## ZnMgO2 [Pmc2_1], Pb_Zn center, ordered alloy
DD-RSH-CAM results
remark: spin-orbit coupling matters here, and is left out; the host's gap may be too wide
double donor level (2+/1+) above Ev: 2.83 eV
double donor level (2+/1+) below Ec: 2.91 eV
donor level (1+/0) above Ev: 3.46 eV
donor level (1+/0) below Ec: 2.27 eV

## wurtzite AlN, Ti_Al–Y_Al pair, lowest formation energy configuration for each q
DFT-HSE06 results
remark: not checked against measurements
donor level (1+/0) above Ev: 3.54 eV
pressure dependence of the (+1/0) level above EV, d(ET − EV)/dP: 11 meV/GPa
∂(E_CBM − ε(+1/0))/∂P: 33 meV/GPa

## rhombohedral YOF [R-3m], Sr_Y center
r2SCAN with HSE06 band edges + a polaron self-interaction correction results
remark: a charge may not be stable; the host's gap may be too narrow; the carriers probably lie mostly on the host's atoms; this method missed its lab check
acceptor level (0/1−) above Ev: 1.51 eV
acceptor level (0/1−) below Ec: 5.13 eV

## luzonite AlGa3As4 [P-43m], Pt_i center, ordered alloy
DD-RSH-CAM results
remark: a lower state may be missing; spin-orbit coupling matters here, and is left out; less sure for a partly filled d or f shell; this method missed its lab check
donor level (1+/0) above Ev: 0.24 eV
donor level (1+/0) below Ec: 1.65 eV

## AlInP2 [P-4m2], Pt_Al center
G0W0 from r2SCAN + r2SCAN relaxation energies results
remark: spin-orbit coupling matters here, and is left out; less sure for a partly filled d or f shell; a charge may not be stable; not converged with the cell's size; not checked against measurements
double donor level (2+/1+) above Ev: 0.03 eV

## ZrHfO4 [Pc], N_i center, M_tot = 0 μ_B at q = +5, M_tot = 1 μ_B at q = +4, metastable state at q = +4
HISS results
remark: one charge is never the lowest (negative U); an unsure charge correction; a lower structure may be missing; this method missed its lab check
transition level (5+/4+) above Ev: 1.46 eV
transition level (5+/4+) below Ec: 5.03 eV

## NH3 on S's site in free-standing monolayer 2H-WS2
DFT-HSE06 results
remark: such values missed their lab check
double donor level (2+/1+) above Ev: -0.48 eV
double donor level (2+/1+) below Ec: 2.84 eV
charge-state transition energy E(+2/+1) on the absolute vacuum scale: -6.59 eV

## Al4Sb3As [P-43m], Mn_Al center, ordered alloy
r2SCAN+rVV10 with HSE06 band edges results
remark: not converged with the cell's size; spin-orbit coupling matters here, and is left out; less sure for a partly filled d or f shell; this method missed its lab check
acceptor level (0/1−) above Ev: 0.37 eV
acceptor level (0/1−) below Ec: 1.05 eV

## zincblende GaAs [F-43m], As_i center, M_tot = 1 μ_B at q = 0, M_tot = 0 μ_B at q = -1, metastable state at q = 0
DFT-r2SCAN results
remark: this method missed its lab check
acceptor level (0/1−) above Ev: 0.71 eV
acceptor level (0/1−) below Ec: 0.25 eV

## Al2SbAs [P-4m2], B_As center, ordered alloy
r2SCAN+rVV10 with HSE06 band edges + a polaron self-interaction correction results
remark: spin-orbit coupling matters here, and is left out; may be too deep; a charge may not be stable
double acceptor level (1−/2−) above Ev: 0.53 eV
double acceptor level (1−/2−) below Ec: 0.80 eV

## wurtzite GaN, Cd_Ga–Va_Ga pair, M_tot = 1 μ_B at q = +1, M_tot = 0 μ_B at q = 0
DFT-r2SCAN results
remark: the same atoms are lower as another defect; this method missed its lab check
donor level (1+/0) above Ev: 0.58 eV
donor level (1+/0) below Ec: 1.78 eV

## alpha-quartz SiO2 [P3_221], P_Si–H_i pair, M_tot = 0 μ_B at q = +2, M_tot = 1 μ_B at q = +1
HISS results
remark: it has rearranged away from the named sites; one charge is never the lowest (negative U); the pair isn't bound at some charges; this method missed its lab check
double donor level (2+/1+) above Ev: 4.58 eV
double donor level (2+/1+) below Ec: 4.39 eV

## Al3InP4 [P-43m], Cl_P center, ordered alloy
r2SCAN with HSE06 band edges results
remark: the host's gap may be too narrow
transition level (2+/0) above Ev: 1.68 eV
transition level (2+/0) below Ec: 0.73 eV

## zircon-type ZrSiO4, Al_Si–F_O pair, lowest formation energy configuration for each q
DFT-HSE06 results
remark: not checked against measurements
donor level (1+/0) above Ev: 0.21 eV
pressure dependence of the (+1/0) level above EV, d(ET − EV)/dP: -5 meV/GPa
∂(E_CBM − ε(+1/0))/∂P: 33 meV/GPa

## one excess Ag atom in organosilicate low-k dielectric (SiCOH) with 1/4 of bridges as CH2, average of the lowest-energy sites of the cells
PBEsol on r2SCAN geometries results
remark: not checked against measurements; the glass is a bond-switching model
transition level (1+/1−) above Ev: 2.88 eV

## wurtzite BeO, Bi_Be center
DFT-HSE06 results
remark: spin-orbit coupling matters here, and is left out; a charge may not be stable; the host's gap may be too narrow
double acceptor level (1−/2−) above Ev: 7.61 eV
double acceptor level (1−/2−) below Ec: 1.96 eV
triple acceptor level (2−/3−) above Ev: 7.83 eV
triple acceptor level (2−/3−) below Ec: 1.73 eV

## Si2CN4 [Aea2], Al on C's site
DFT-HSE06 results
remark: the carriers may be the host's own; the host's gap may be too narrow; not checked against measurements
acceptor level (0/1−) above Ev: 2.15 eV
acceptor level (0/1−) below Ec: 3.63 eV

## beta-Ga2O3 [C2/m], S_O–Va_Ga pair, Ga site with 4 O neighbours at a mean 1.84 Å and O site with 3 Ga neighbours at a mean 1.87 Å, magnetic moment 1 μ_B at q = 0 and 0 μ_B at q = -1
HISS results
remark: the same atoms are lower as another defect; this method missed its lab check
acceptor level (0/1−) above Ev: 3.55 eV
acceptor level (0/1−) below Ec: 1.84 eV

## zinc-blende InAs [F-43m], interstitial Co
r2SCAN+rVV10 with HSE06 band edges results
remark: a lower state may be missing; spin-orbit coupling matters here, and is left out; less sure for a partly filled d or f shell; a charge may not be stable; this method missed its lab check
double donor level (2+/1+) above Ev: 0.06 eV
double donor level (2+/1+) below Ec: 0.36 eV

## cristobalite-like GeSe2 [I-42d], Mn_Ge center
DFT-HSE06 results
remark: less sure for a partly filled d or f shell; the host's gap may be too narrow; this method missed its lab check
acceptor level (0/1−) above Ev: 0.55 eV
acceptor level (0/1−) below Ec: 1.90 eV
double acceptor level (1−/2−) above Ev: 1.31 eV
double acceptor level (1−/2−) below Ec: 1.13 eV

## Dy2O3 [Ia-3], interstitial Cl
r2SCAN with HSE06 band edges results
remark: a lower state may be missing; the guest may have taken a host atom's site; a charge may not be stable; the host's gap may be too narrow; 4f levels left out
donor level (1+/0) above Ev: 1.39 eV
donor level (1+/0) below Ec: 4.06 eV

## B4C [Cm], Se_C center, site 2a, first coordination shell 6 × B, average site–B distance 1.74 Å
DFT-HSE06 results
remark: the host's gap may be too narrow
transition level (2+/0) above Ev: 1.98 eV
transition level (2+/0) below Ec: 1.82 eV
transition level (0/2−) above Ev: 3.19 eV
transition level (0/2−) below Ec: 0.62 eV

## Al7ScN8 [Cm], Ag_i center, ordered alloy
DD-RSH-CAM results
remark: a lower state may be missing; less sure for a partly filled d or f shell; a charge may not be stable; the carriers may be the host's own; this method missed its lab check
triple donor level (3+/2+) above Ev: 0.33 eV
triple donor level (3+/2+) below Ec: 5.68 eV
double donor level (2+/1+) above Ev: 0.42 eV
double donor level (2+/1+) below Ec: 5.58 eV

## 4H-SiC [P63mc], Be on Si's site next to Cl on C's site, in its lowest form at each charge
DFT-r2SCAN results
remark: not checked against measurements
acceptor level (0/1−) above Ev: 2.39 eV
pressure dependence of the (0/-1) level above EV, d(ET − EV)/dP: 7 meV/GPa
∂(E_CBM − ε(0/-1))/∂P: -4 meV/GPa

## Al5Y3O12 garnet, Au_Al center, 24d site, 4-fold O coordination, mean distance 1.77 Å
G0W0 from r2SCAN + r2SCAN relaxation energies results
remark: spin-orbit coupling matters here, and is left out; less sure for a partly filled d or f shell; the host's gap may be too narrow; not converged with the cell's size; not checked against measurements
donor level (1+/0) above Ev: 1.95 eV
acceptor level (0/1−) above Ev: 3.23 eV
double acceptor level (1−/2−) above Ev: 3.94 eV

## beta-Si3N4, Ta_Si center
r2SCAN with HSE06 band edges results
remark: spin-orbit coupling matters here, and is left out; less sure for a partly filled d or f shell; an unsure finite-size correction; the host's gap may be too narrow; this method missed its lab check
transition level (1−/3−) above Ev: 4.90 eV
transition level (1−/3−) below Ec: 0.87 eV

## CaF2 [Fm-3m], interstitial Pt
DFT-HSE06 results
remark: a lower state may be missing; spin-orbit coupling matters here, and is left out; less sure for a partly filled d or f shell; the host's gap may be too narrow; this method missed its lab check
double donor level (2+/1+) above Ev: 3.85 eV
double donor level (2+/1+) below Ec: 5.59 eV
donor level (1+/0) above Ev: 4.76 eV
donor level (1+/0) below Ec: 4.68 eV
transition level (0/2−) above Ev: 6.60 eV
transition level (0/2−) below Ec: 2.84 eV

## rutile TiO2 [P42/mnm], vacancy of Ti, net spin 2 μB at charge 0 and 1 μB at charge -1
DFT-HSE06 results
remark: one charge is never the lowest (negative U); depends on the cell's size
acceptor level (0/1−) above Ev: 1.42 eV
acceptor level (0/1−) below Ec: 2.00 eV

## Sc substituting for Hf in free-standing monolayer 1T-HfS2
rev-vdW-DF2 results
remark: depends on the cell's size; such values missed their lab check
donor level (1+/0) above Ev: -0.85 eV
donor level (1+/0) below Ec: 2.07 eV
charge-state transition energy E(+1/0) on the absolute vacuum scale: -7.37 eV

## CdMg3Te4 [P-43m], In_Mg center, ordered alloy
DD-RSH-CAM results
remark: spin-orbit coupling matters here, and is left out; a charge may not be stable; this method missed its lab check
donor level (1+/0) above Ev: 2.63 eV
donor level (1+/0) below Ec: 0.72 eV
acceptor level (0/1−) above Ev: 2.65 eV
acceptor level (0/1−) below Ec: 0.71 eV

## Al7BN8 [Cm], Co_Al center, chemically ordered alloy, 4b site, 4 N neighbors, mean bond length 1.90 Å
DFT-HSE06 results
remark: less sure for a partly filled d or f shell; the host's gap may be too narrow; this method missed its lab check
triple donor level (3+/2+) above Ev: 0.46 eV
triple donor level (3+/2+) below Ec: 4.59 eV
transition level (2+/0) above Ev: 1.01 eV
transition level (2+/0) below Ec: 4.03 eV
acceptor level (0/1−) above Ev: 1.94 eV
acceptor level (0/1−) below Ec: 3.10 eV

## Zn7MgSe8 [F-43m], Pt_Mg center, ordered alloy
DFT-HSE06 results
remark: spin-orbit coupling matters here, and is left out; less sure for a partly filled d or f shell; the host's gap may be too narrow
donor level (1+/0) above Ev: 0.71 eV
donor level (1+/0) below Ec: 1.78 eV
acceptor level (0/1−) above Ev: 1.73 eV
acceptor level (0/1−) below Ec: 0.77 eV